Computed values

FeCu$_{2}$ [Fmmm, orthorhombic] (-0.75% biaxial strain in the (001) plane) was studied in DFT-PBEsol (remark: not the ground state), where its longest Cu bond length in the first coordination shell equals 2.562 angstrom and its ε$_{⊥}$ (normal to the (001) plane) equals 0.984 %.
B$_{4}$P$_{3}$As [Amm2, orthorhombic] was studied in DFT-PBEsol, where its v$_{t}$ (polycrystal) equals 6.486 km/s and its Debye temperature from elastic constants equals 924.2 K.